At the PBEsol level, Cs₂POF₅ in I4mm (remark: doubtful: two programs disagree under PBEsol) shows a ΔEf of -2.70 eV/atom.
At the optPBE-vdW level, LuSc₂Sn₃O₆ in C2/m shows a ΔEf of -2.64 eV/atom.
At the LDA level, Ta₂Pd₃Ag in P4mm shows a ΔEf of -0.27 eV/atom.
According to HSE06, Rb2KInI2Br2 in P2/m has a ΔEf of -1.51 eV/atom.
According to PET-OMat-S (machine-learned potential), SrPt5 in P6/mmm has a ΔEf of -0.55 eV/atom.
At the LDA level, K₅H₄I in Immm (remark: doubtful: it includes the strain energy of another functional's geometry) shows a ΔEf of -0.52 eV/atom.
According to MACE-MPA-0 (machine-learned potential), Ca₃AlO in Pm3̄m has a ΔEf of -1.34 eV/atom.
According to MACE-MPA-0 (machine-learned potential), La₂PbTiO₆ in R3̄ has a ΔEf of -2.96 eV/atom.
According to HSE06, Y₆Al₂N in Fm3̄m (remark: doubtful: it includes the strain energy of another functional's geometry) has a ΔEf of -0.65 eV/atom.
At the MS1 level, RuCo2Al3 in P4/mmm shows a ΔEf of -0.70 eV/atom.
At the HSE06 level, InAl₃N₂P₂ in P3m1 shows a ΔEf of -0.48 eV/atom.
At the PBEsol level, Si7C in Pm shows a ΔEf of 0.16 eV/atom.
At the r2SCAN+D4 level, In₂Bi₂S₅ in P3̄m1 shows a ΔEf of -0.54 eV/atom.
According to MACE-MPA-0 (machine-learned potential), Ta₃NbAs₄Se₄ in Pm (remark: doubtful: it relaxed to a cell whose proportions differ from the given one's by over 8%) has a ΔEf of -0.42 eV/atom.
According to LDA, RbLiSe in P4/nmm has a ΔEf of -1.25 eV/atom.
According to HSE06, WMoO4 in Cmmm (remark: doubtful: it includes the strain energy of another functional's geometry) has a ΔEf of -1.79 eV/atom.
At the PBEsol level, TaRuRhCu in Pmmm shows a ΔEf of -0.29 eV/atom.
According to r2SCAN, MgAs₂ in I4₁22 has a ΔEf of -0.43 eV/atom.
At the r2SCAN level, Ta₂CoAl₃ in R3̄m shows a ΔEf of -0.42 eV/atom.
According to PBEsol, TaNb₃V₂C₃ in P3m1 has a ΔEf of -0.52 eV/atom.
According to rVV10, CuNiCrS₄ in I222 has a ΔEf of -0.53 eV/atom.
According to PET-OMAD-S (machine-learned potential), Sc₃W₂Se in Immm has a ΔEf of 0.13 eV/atom.
At the LDA level, Ti2PtAuIn2 in P-6m2 shows a ΔEf of -0.47 eV/atom.
At the r2SCAN+D3(BJ) level, Sc2N in P63mc shows a ΔEf of -1.48 eV/atom.
At the r2SCAN level, Zr₄AlC₂P in P6̄m2 shows a ΔEf of -1.01 eV/atom.
According to MACE-MPA-0 (machine-learned potential), NiRhAl₃ in Cmcm has a ΔEf of -0.68 eV/atom.
According to rMS-RPBEl, Ti₂VAlC₂ in P3m1 (remark: doubtful: it includes the strain energy of another functional's geometry) has a ΔEf of -0.74 eV/atom.
At the BEEF-vdW level, Au2In2SnSb in R3m (remark: doubtful: it includes the strain energy of another functional's geometry) shows a ΔEf of -0.06 eV/atom.
At the LDA level, TiRuNiZn in Pmmm shows a ΔEf of -0.46 eV/atom.
At the PET-MAD-S 1.6 (machine-learned potential) level, AgPtSb in F4̄3m shows a ΔEf of -0.19 eV/atom.
According to vdW-DF2, Ti₃FeRh₂ in P4/mmm (remark: doubtful: it includes the strain energy of another functional's geometry) has a ΔEf of -0.53 eV/atom.
At the r2SCAN+SOC level, Y₄Rh₄PbSi₃ in I4mm shows a ΔEf of -0.94 eV/atom.